First-principles data

orthorhombic CuPdY (Cmcm, #63), (0 1 1) surface by r²SCAN -> electron work function 3.30 eV
Ni3PtGe4 (P21/m), (102) surface, no spin by r²SCAN -> electron work function 4.96 eV